DFT results

compound & symmetry & case & theory & remark & result \\
\hline
BN & F-43m, No. 216 & zinc dopant on a boron site, q = -1 & r2SCAN & - & Zn displacement from the ideal lattice site 0.00 Å \\
the gas-phase dissociation Te(OMe)⁻ → Te⁻ + OCH3 & - & - & ωB97M-V//ωB97X-D3(BJ) & not checked against measurements & dissociation energy at 0 K 2.03 eV \\
first transition state in the aqueous cleavage of the Si-O bond of SiF3-OSO2OH (a cluster model of SiO2 in sulfuric acid) by water & - & 3 further explicit waters, in pure water, associative path; at this point: Si-O forms & B3LYP-D4/C-PCM & - & d(Si–O) for the bond to the leaving group 1.612 Å; imaginary frequency (absolute value) 39 cm^-1; forming Si–O bond distance 3.370 Å; bond angle between the attacking and departing groups 83 deg \\
hafnium zirconium oxide (HfZrO4) & Pc, No. 7 & nitrogen dopant on an oxygen site neighboring a nitrogen dopant on an oxygen site, polar orthorhombic phase, Hf and Zr in alternate (001) planes, charge +4, at a 4-fold site of O, C1 symmetry, atom: the other of the defect's two N, with 1 N, 2 Hf and 1 Zr as neighbours & r2SCAN & - & highest single-atom vibrational wavenumber with all other atoms frozen 1549 cm^-1; Einstein wavenumber along the intermediate principal axis (all other atoms fixed) 530 cm^-1; single-atom vibrational frequency in the softest direction with all other atoms frozen 249 cm^-1 \\
VN & P-6m2 & dissolved Cu, rich limits set by the pure elements or spontaneous vacancies, ignoring other compounds & optB86b-vdW on r2SCAN geometries & the same calculation in r2SCAN missed its lab check; this route is in doubt & equilibrium Ea for V-vacancy-assisted diffusion from the ground-state site, V-rich 6.71 eV; equilibrium activation energy for diffusion by the N vacancy mechanism, relative to its most stable site (V-rich limit) 4.59 eV; equilibrium activation energy for diffusion by the V vacancy mechanism, relative to its most stable site (N-rich limit) 3.97 eV; equilibrium Ea for N-vacancy-assisted diffusion from the ground-state site, N-rich 12.79 eV \\
Si(100)-(2×1) surface with every surface dimer terminated by one H per atom & - & etch step H(g) → H (on its neighbour Ge), with the surface's Si-Ge parted (the first reaction of H• near the Si-Ge back bond of (*Ge)2(*SiH)SiH; Ge in place of two of the site's Si neighbours), in-plane supercell area: 1.18 nm2 & HSE06-D3(BJ)//r2SCAN+rVV10 with a CCSD(T) cluster correction & not checked against measurements & energy change from the separated reactants to the product -0.75 eV \\
(123) twin interface in C54-phase TiSi2 & - & axes labelled so that a < b < c & PBEsol + Landauer transport & the same calculation in r2SCAN missed its lab check on pure metals' clean boundaries; a lower structure may exist & AR 2.02 fΩ m²; average reflection probability R 55.4 %; conductance per area from the Landauer formula 0.2746 ×10¹⁵ S/m² \\
gaseous YI2(OH) & - & name: hydroxodiiodoyttrium & ωB97M-V without VV10//ωB97X-D3(BJ) & - & dipole moment 3.08 D \\
single carbon atom substituted into the iridium lattice 3.8 Å beneath the (100) face & - & carbon relaxes away from the ideal site & rev-vdW-DF2 & this method missed its lab check on pure metals; the real surface reconstructs, unlike this one & energy cost of replacing one iridium atom by carbon, relative to gaseous CH4 less 2 H2 and to solid iridium 4.42 eV \\
aqueous-phase scission of the indium–nitrogen bond in In(OH)2(H2O)-NHIn(OH)2(H2O) (a molecular model for InN) by H3PO4 & - & 3 added explicit waters, c(etchant) = 1 mol/L, via initial addition of the new group to the metal & ωB97M-V/SMD//B3LYP-D4 & this method missed its lab check; includes the metal's uptake of water; the metal may hold too few waters; forms with a further bridge, which can be much lower, were left out & ΔGPC relative to isolated reactants (T = 25 °C) -75.9 kJ mol⁻¹ \\
IM2 (aqueous Si–O cleavage by HF2⁻, Si(OSiH3)3-OSiH3 cluster model of SiO2) & - & 3 further explicit waters, etchant at 1 mol/L, associative path; at this point: adduct & ωB97M-V/SMD//B3LYP-D4 & - & Si-O Wiberg bond order (bond to the leaving group) 0.41; partial charge on the central Si from IAO population analysis 1.90 e; net atomic charge of the leaving O from IAO population analysis -0.89 e; WBI of the newly formed Si–F bond 0.50 \\
restructured surface of fluorine-containing amorphous SiO2 following uptake of 5.5 HF per nm² & - & in-plane supercell area: 1.45 nm2 & r2SCAN+rVV10 & a rebuilt layer, which a real surface needn't reach; one patch of a glass that a learned potential made & Q_Bader (mean) of added H bound to 1 O 0.63 e; average H–O distance for added H with 1 bonded O neighbours 0.974 Å \\
monoclinic HfO2 & P21/c, No. 14 & fluorine dopant on an oxygen site neighboring a hydrogen interstitial, charge -1, spin 1/2, on the O site with 3 Hf at a mean 2.08 Å, about C1 symmetry, nucleus: Hf with 7 O at 2.05 to 2.22 Å, 4.08 Å from the atom with the most spin & DD-PBE0 on HSE06 geometries & this charge is never the stable one & Voronoi spin population of the atom 0.022 electrons \\
the Σ39 (111) twist grain boundary in fcc Rh & - & - & PBEsol & the same calculation in r2SCAN missed its lab check & grain boundary energy per unit area 0.728 J/m2 \\
P(CH3)2 adsorbed on Al-terminated theta-CuAl2(001) & - & - & rev-vdW-DF2 & this method missed its lab check & E_form (ref. CH4(g), PH3(g), H2(g)) -0.22 eV \\
CoCp2 adsorbed on hydroxylated rutile SnO2(110), with 4.7 terminal OH and 4.7 bridging OH per nm² & - & coverage 0.78 × 10¹⁴ cm⁻², molecular state & RPBE-D3//r2SCAN+rVV10 & not checked against measurements; a self-trapped state could be lower; the gap nearly closes, so it's sensitive to the cell and method; depends on the slab's thickness & adsorbate binding energy Eb (more negative = stronger binding) -1.57 eV \\
gas-phase dissociative electron attachment e⁻ + MgCp(NHMe) → MgCp + NHMe⁻ & - & - & B2GP-PLYP-D3(BJ)//ωB97X-D3(BJ) & not checked against measurements & thermodynamic threshold (T = 0 K) 2.78 eV \\
clean RuAl(110) surface & - & Cl atom (bonded to Al and 2 Ru of the surface) of adsorbed atomic Cl, adsorption density 1.00 nm⁻² & PBEsol ΔSCF on r2SCAN+rVV10 geometries & not checked against measurements & Cl 2p3/2 core-electron binding energy shift (ΔCEBE) relative to Cl bound to H in an isolated HCl molecule once the adsorbate-free substrate's work function is added -3.64 eV \\
theta-Al2O3 & - & fluorine dopant on an oxygen site neighboring a hydrogen interstitial, net charge 0, oxygen site of coordination number 3, defect symmetry C1 & PBEsol at r2SCAN's lattice & - & minimum H-Al bond distance at the defect site 1.618 Å; mean separation of the defect's fluorine atom from 2 neighbouring aluminum atoms 1.898 Å \\
4H-SiC & P63mc, No. 186 & titanium interstitial, 4H, q = 0, S = 1, approx. Cs point group & DD-PBE0 on HSE06 geometries & the ground state is unsure & integrated spin density summed over all C sites 0.52 electrons; integrated spin density summed over all Si sites 0.51 electrons; integrated spin density summed over all Ti sites 0.97 electrons \\
Cu at the [-111] Σ13 (431) symmetric tilt grain boundary in bcc Mo & - & one solute per 1.01 nm² of boundary area & r2SCAN & this method missed its lab check & lowest segregation energy, referenced to a substitutional site in bulk Mo (negative values favour segregation) -0.73 eV \\
beta-Ga2O3 & - & beryllium dopant on a gallium site neighboring a zinc dopant on a gallium site, q = -1, at one 4-coordinate Ga site and one 6-coordinate Ga site, point group C1 & RPBE at r2SCAN's lattice & - & mean separation of the defect's beryllium atom from 2 neighbouring oxygen atoms 1.641 Å \\
Sr-Pt-Cd compound SrPt2Cd4 & P42/mnm, No. 136 & crystal structure from r2SCAN & r2SCAN + spin-orbit coupling & - & ballistic conductance per unit area across the (001) plane 0.521 ×10¹⁵ S/m²; ballistic conductance per unit area across the (100) plane 0.388 ×10¹⁵ S/m²; ballistic conductance per unit area across the (110) plane 0.414 ×10¹⁵ S/m²; ballistic conductance per unit area across the (101) plane 0.530 ×10¹⁵ S/m²; ballistic conductance per unit area across the (111) plane 0.522 ×10¹⁵ S/m² \\
a-InGaZnO4 (low density, 5.53 g/cc) & - & In atom (bonded to 6 O; 2.78 Å from the defect) at interstitial H (charge -1; as a hydroxyl; nearest metals In at 2.5 Å, Ga at 2.6 Å, In at 2.8 Å, In at 2.8 Å and Zn at 2.9 Å) & LAK on r2SCAN geometries & such values missed their lab check, which had only other elements; a learned potential made the glass; it may ionize in a larger cell; metals trap two of the electrons, and in HSE06 such forms are almost never as stable as charge +1 & ¹¹⁵In NMR quadrupolar coupling parameter C_Q 270 MHz \\
the gas-phase dissociative ionization e⁻ + WF5(OH) → WF5⁺ + OH + 2 e⁻ & - & - & PBE0-D3(BJ)//ωB97X-D3(BJ) & not checked against measurements & thermodynamic threshold (T = 0 K) 13.06 eV \\
calcium–silver neutral-atom pair in isolation & - & lowest state found, head-on (180° c.m. scattering), c.m. energies & scalar-relativistic r2SCAN & not checked against measurements & r_min(E = 1 eV) 1.989 Å; r_min(E = 3 eV) 1.838 Å; r_min(E = 10 eV) 1.593 Å; r_min(E = 30 eV) 1.337 Å; r_min(E = 100 eV) 1.052 Å; r_min(E = 300 eV) 0.815 Å \\
Re-Al compound Re2Al & I4/mmm, No. 139 & nitrogen displaced off-center from the aluminum lattice site & r2SCAN & - & relaxation volume in a 216-site supercell -1.5 Å^3; minimum interatomic distance between the defect atom and Al 1.87 Å; distance of the N defect atom from the centre of its site 1.41 Å; Bader net charge of the nitrogen atom forming the defect -1.65 e \\
zinc-blende SiGe & - & fluorine interstitial, an ordered alloy, charge -1, C3v symmetry, atom: the defect's F, with 1 Si as neighbours & r2SCAN & the cell may be too small; may depend on the cell's size and k-points & on-site force constant along the stiffest axis (all other atoms fixed) 6.45 eV/Å²; on-site force constant along the intermediate principal axis (all other atoms fixed) 4.21 eV/Å²; minimum principal value of the onsite force-constant tensor Φii (all other atoms clamped) 4.20 eV/Å² \\
gas-phase dissociative ionization e⁻ + CF2=CFCH=CH2 → CH2CHCFCF⁺ (rearranged) + F + 2 e⁻ & - & parent molecule: 1,1,2-trifluoro-1,3-butadiene & r2SCAN-D4//ωB97X-D3(BJ) & - & thermodynamic threshold (T = 0 K) 12.47 eV \\
porous organosilicate glass (SiCOH) with two methyl groups to three Si (modelled as Si27C18O45H54) & - & reaction Si-O + HCl → Si-Cl + H-O of one molecule with one Si-O bond, at one 1.62 Å bond picked as typical, with the attacked Si bonded to 3 O and 1 C, and the leaving O to 2 Si at an angle of 141° to the bond & r2SCAN+rVV10 & not checked against measurements; the glass is a bond-switching model & energy of the pre-reaction complex relative to the gas-phase molecule and the bare glass -0.34 eV \\
titanium nitride (TiN) & Fm-3m, No. 225 & substrate-free layer, 0.75 nm thick, parallel to the (110) plane, 5 ML thick & PBEsol on rescaled r2SCAN geometries & this method missed its lab check on elements' work functions & Φ 3.07 eV \\
a 6-atom Cu cluster on monolayer 1T-SnS2 & - & lowest form found, unreacted with the surface & r2SCAN+rVV10 & this method missed its lab check; a much lower form may have been missed; a larger cell may hold a lower, longer shape; rests on an intact structure that is metastable against reacting with the surface & dissociation energy into adsorbed 3-atom and 3-atom clusters 1.90 eV \\